Computed values

ZrZn₂In [P4/mmm, no. 123] was studied in DFT (PBEsol), where its formation enthalpy equals -0.33 eV atom⁻¹.
Within DFT (PBEsol), MnGaSe2I [P2/m] is found to have a formation enthalpy of -0.23 eV atom⁻¹.
Within DFT (PBE), Ta₂Cr₂CN₃ [C2/m, no. 12] is found to have a V/N of 9.5 Å3/atom.
Within DFT (PBE), PdCo₂RuGe₂ [P6̄m2, no. 187] (at 10 GPa) (remark: doubtful) is found to have a DOS within ~0.2 eV of E_F of 1.080 states/eV per atom, a spin polarization ratio near the Fermi energy of -39.55 % and a maximum site-projected spin moment of 0.864 μB.